DFT results

compound & space group & case & functional & electronic DOS in a window of about ±0.4 eV centered on the Fermi energy [states/eV per atom] \\
\hline
Ni$_4$AuCuSn$_2$ & R$\bar{3}$m & neutral Ni$_\text{Sn}$ defect, 32-atom host supercell & WC & 0.710 \\
Au$_5$CuSn$_6$ & R$\bar{3}$ & Zn$_\text{Au}$ defect (site 2 of 3), dopant: Zn, 20% & LDA+SOC & 0.386 \\